With GGA-PBEsol, we obtain for Se_Cl in TlSnCl3 (thallium tin trichloride) (R3c) (1-in-18 replacement) an energy of substitution of 1.90 eV.
Calculations on Lu_U in Pt2 Si2 U1 (Fmmm) (1-in-6 replacement) with GGA-PBEsol yield an energy of substitution of -1.39 eV.
Calculations on Cd_Sn in Sr2SnO4 (strontium orthostannate) (P4_2/ncm) (1-in-4 replacement) with SevenNet-0 (machine-learned potential) yield an energy of substitution of 4.83 eV.
Calculations on Mo substituting for Ta in TaCr2 (Fd-3m) (1 in 8) with LDA (remark: doubtful: it includes the strain energy of another functional's geometry) yield an energy of substitution of 0.68 eV.
Calculations on As_S (site 1 of 3) in Hf1 S6 Sn2 (P-3m1) (1-in-24 replacement) with r²SCAN+rVV10 (remark: doubtful: it includes the strain energy of another functional's geometry) yield an energy of substitution of 2.17 eV.
Calculations on B_Ge (site 2 of 3) in ordered Sn0.4Ge0.6 (C2/m) (1-in-18 replacement) with GGA-PBEsol yield an energy of substitution of 1.43 eV.
With r²SCAN+SOC, we obtain for Cu_Zn (next to 4 Te) in ordered Hg0.5Zn0.5Se0.5Te0.5 (P-4m2) (1-in-8 replacement) (remark: doubtful: it includes the strain energy of another functional's geometry) an energy of substitution of 0.97 eV.
With PET-MAD-S 1.6+D3(BJ) (machine-learned potential), we obtain for Bi_Te in Be1 Cu2 Sn1 Te4 (I-4) (1-in-16 replacement) an energy of substitution of 1.32 eV.
With r²SCAN, we obtain for Au_Pd (next to 2 Mg and 10 Pd) in Mg1 Pd5 (R32) (1-in-20 replacement) an energy of substitution of -0.24 eV.
With GGA-PBEsol, we obtain for La_Sr in Ge4 Mg1 Pd3 Sr2 (C222) (1-in-6 replacement) an energy of substitution of -0.86 eV.
Calculations on In substituting for Ga in SrCaPdGa (C2) (1 in 7) with PET-MAD-S 1.6 (machine-learned potential) yield an energy of substitution of 0.20 eV.
Calculations on Y substituting for Pt in WPt2 (Immm) (1 in 18) with r²SCAN yield an energy of substitution of 1.84 eV.
Calculations on Ga_Co in Co1 Fe1 Hf1 Si2 (I-4m2) (1-in-5 replacement) with GGA-PBEsol yield an energy of substitution of 2.01 eV.
With r²SCAN, we obtain for Sb_P in Au2 Ba1 P4 (Fddd) (1-in-16 replacement) an energy of substitution of 0.56 eV.
With PET-MAD-S 1.6 (machine-learned potential), we obtain for Bi substituting for Te (site 1 of 4) in TiMoTe4 (P-3m1) (1 in 24) (remark: doubtful: it includes the strain energy of another functional's geometry) an energy of substitution of 1.26 eV.
Calculations on Mo_Ti in D019 trititanium aluminide (1-in-18 replacement) with r²SCAN yield an energy of substitution of 0.17 eV.
With GGA-PBEsol, we obtain for a vanadium substitutional on Hf in Hf2 N6 Ti1 Zr3 (C2/m) (1-in-6 replacement) an energy of substitution of 1.83 eV.
With HSE06, we obtain for P_N (next to 3 Hf and 3 Sc) in Hf1 N3 Sc2 (P-3m1) (1-in-12 replacement) an energy of substitution of 3.45 eV.
With r²SCAN, we obtain for Te_Sb (site 1 of 2) in ordered Cs0.5Rb0.5CdSb (P4mm) (1-in-8 replacement) an energy of substitution of -0.77 eV.
With GGA-PBEsol, we obtain for O substituting for N in InAl2NAs2 (Cm) (1 in 6) an energy of substitution of -2.72 eV.
With MACE-MPA-0 (machine-learned potential), we obtain for Ti substituting for Nb (site 2 of 2) in NbIr (Pmma) (1 in 12) an energy of substitution of -0.41 eV.
Calculations on Se_Te (site 1 of 2) in ordered Y2Si0.5Ge0.5Te (P2/m) (1-in-8 replacement) with GGA-PBEsol yield an energy of substitution of -0.67 eV.
Calculations on Sb substituting for Ru in B2 VRu (Pm-3m) (1 in 16) with optB88-vdW (remark: doubtful: it includes the strain energy of another functional's geometry) yield an energy of substitution of 2.06 eV.
Calculations on Hf_La in Ag2 Al3 La1 (P6/mmm) (1-in-9 replacement) with r²SCAN-L (remark: doubtful: it includes the strain energy of another functional's geometry) yield an energy of substitution of 2.29 eV.